Simulation summary

Task: estimate the harmonic transition-state theory on r2SCAN+rVV10//rev-vdW-DF2 result for PO* + * → O* + P* on Al/Co-terminated CoAl(110), with * a surface site (remark: the same calculation in rev-vdW-DF2 missed its lab check on barriers; the slab's lower magnetic state isn't used).
Answer: log10 of the forward rate constant in s⁻¹ (200 °C) 10.0, log10 of the forward rate constant in s⁻¹ (300 °C) 10.5, log10 of the forward rate constant in s⁻¹ (400 °C) 10.8 and log10 of the backward rate constant in s⁻¹ (300 °C, per site at unit coverages) 6.0

Q: What does rev-vdW-DF2//r2SCAN+rVV10 give for the reaction O-Hf(NMe2)3* + H2O → O-Hf(NMe2)2(OH)* + HNMe2 (co-reactant's ligand exchange; following O-H* + Hf(NMe2)4 → O-Hf(NMe2)3* + HNMe2; the grafted Hf is bonded to two O of the surface) on hydroxylated monoclinic HfO2(-111) with 2.3 terminal and 2.3 bridging OH/nm² (in-plane supercell area 1.31 nm²) (remark: not checked against measurements)?
A: The adsorption energy before reaction (negative if bound) is -1.18 eV, the reaction energy (from the separated reactants to the separated products) is -0.67 eV, the reaction energy (from the separated reactants to the adsorbed products, before desorption) is -0.87 eV and the desorption energy of the gaseous product is 0.20 eV.

Q: What does LAK on r2SCAN geometries give for an O atom (bonded to 2 In and 1 Zn; to 3 In and 1 Zn without the defect; 2.41 Å from the defect) at an O vacancy (charge +2; the missing O was bonded to 3 In and 1 Zn; nearest metals Zn at 1.9 Å, In at 2.3 Å, In at 2.4 Å, In at 2.6 Å and In at 3.4 Å) in amorphous In-Ga-Zn oxide (In:Ga:Zn = 3:1:2) (remark: such values missed their lab check; a learned potential made the glass; includes a lasting rearrangement of the glass)?
A: The quadrupole coupling C_Q of ¹⁷O is 3.50 MHz.

Task: estimate the r2SCAN+rVV10 result for the reaction MoO2Cl2 → MoO2Cl* + Cl* at a full inhibitor layer of methoxytrimethylsilane (bound by SiMe3(OMe) → SiC4H11O* + ½ H2; 2.6 per nm²) on clean Mo(110) (in-plane cell area 1.54 nm²) (remark: not checked against measurements; an unconfirmed saddle).
Answer: transition-state energy (relative to the separated reactants) -4.53 eV and activation barrier (from the adsorbed state) 0.07 eV

Q: What does CCSD(T)//PBE0-D3(BJ) give for the gas-phase reaction HfCp2Cl2 + NH3 → HfCpCl2(NH2) + CpH (remark: not checked against measurements)?
A: The reaction enthalpy at 298 K is 66.1 kJ/mol.

Task: estimate the PBEsol result for the band of the O-H stretch of OH bonded to Ge (3 modes per cell) at the reacting site before the step O-H* + MoO2Cl2 → O-MoO2Cl* + HCl on Ge(100)-(2×1), with one OH and one H on each dimer, and every OH on the same side of the row (1.3 nm² cell) (remark: not checked against measurements).
Answer: infrared intensity (per cell, field normal to the surface) 48 km/mol

Task: estimate the CCSD(T)//PBE0-D3(BJ) result for the gas-phase reaction Hdmap → CH3CHCHN(CH3)CH3 + H2O (Hdmap: 1-dimethylamino-2-propanol) (remark: not checked against measurements).
Answer: reaction enthalpy at 298 K 39.8 kJ/mol

Q: What does LAK on r2SCAN geometries give for an O atom (bonded to 1 In, 1 Ga and 2 Zn; 3.31 Å from the defect) at interstitial H (charge -1; as H on metal; nearest metals Zn at 1.6 Å, In at 1.9 Å, In at 3.0 Å, Zn at 3.3 Å and Zn at 3.3 Å) in amorphous In-Ga-Zn oxide (In:Ga:Zn = 2:2:1) (remark: such values missed their lab check; a learned potential made the glass; usually not the lowest form at this charge; includes a lasting rearrangement of the glass)?
A: The quadrupole coupling C_Q of ¹⁷O is 2.34 MHz.

Task: estimate the HSE06-D3(BJ)//r2SCAN+rVV10 result for the reaction H2Se(g) → SeH* + H* (dissociative adsorption) at two bonded surface atoms (bare Si and bare Si) on otherwise H-covered Si(110) (1.25 nm² cell) (remark: not checked against measurements).
Answer: adsorption energy before reaction (negative if bound) -0.97 eV and reaction energy (from the separated reactants to the product) -2.94 eV

Q: What does PBEsol give for the band of the rock of CH3 bonded to Si (mixed with the antisymmetric Si-C stretch of CH3 bonded to Si; motion of the slab's own bonds; the 3rd highest in wavenumber of 3 such; 3 modes per cell) at the reacting site after the step O-H* + SiMe3Cl → O-SiMe3* + HCl on amorphous SiO2 with a surface OH density of 4.1 nm⁻² (1.5 nm² per periodic cell) (remark: not checked against measurements; one small patch, and a learned potential made the glass; the product may have lower forms; less sure, as it couples to atoms that were held)?
A: The infrared intensity (per cell, field normal to the surface) is 42 km/mol.

Q: What does RPBE ΔSCF on r2SCAN+rVV10 geometries give for a Cl atom (bonded to 3 Rh of the surface; one of 3 alike) of reacted PCl3 (split into P (on Rh) and 3 × Cl (on Rh)) on clean Rh(111) (surface coverage 1.01 nm⁻²) (remark: its lab check passed, but had no case like this; other products may be lower)?
A: The core-level Cl 2p3/2 binding energy (from the Fermi level, calibrated to one measured line) is 198.58 eV.

Task: estimate the DD-r2SCAN result for the P–vacancy complex (P_C–V_Si) in 4H-SiC (on the hexagonal site of Si and the quasi-cubic site of C, magnetic moment 0 μB at charge -1 and 1 μB at charge -2, metastable configuration at charge -2) (remark: the same atoms are lower as another defect; a lower electronic state was found; such barriers missed their lab check, and real ones can be far lower).
Answer: classical capture barrier from the configuration-coordinate curves (electron capture at charge -1) 0.04 eV, Marcus capture barrier (electron capture at charge -1) 0.05 eV and Marcus capture barrier (hole capture at charge -2) 2.10 eV